formula; space group; system; theory; result
Co8Sn; I4/mmm; spins alternating (001) planes; PBEsol; net magnetic moment 0.0 μB/atom
tetragonal La2Co4InGa3; P-4m2, No. 115; -; TASK; calculated band gap 0.0 eV